First-principles data

Within hybrid DFT (HSE06), the antifluorite Mg2C(110) surface (11.5 Å film) is found to have a calculated E_g of 1.18 eV.
Within PBEsol+D3(BJ), a Se substitutional on P (site 2 of 6) in Ga2B2P3Sb (space group No. 1) (1 in 12) is found to have a calculated widest gap in the density of states around E_F of 0.513 eV and a calculated HOMO-LUMO gap of 0.000 eV.